## orthorhombic Ta₂O₅ (Cmcm, orthorhombic)
r2SCAN results
electron effective mass m*: 1.10 m_e

## monoclinic LiCeCuS₃ (P2₁/m, monoclinic)
r2SCAN results
electron effective mass m*: 40.00 m_e

## rhombohedral RbCo₂SnCl₈ (R3̄, rhombohedral)
r2SCAN+U+rVV10 results
electron effective mass m*: 2.00 m_e

## K2Rh2USe6 (C2/m)
r2SCAN+rVV10 results
electron effective mass m*: 1.50 m_e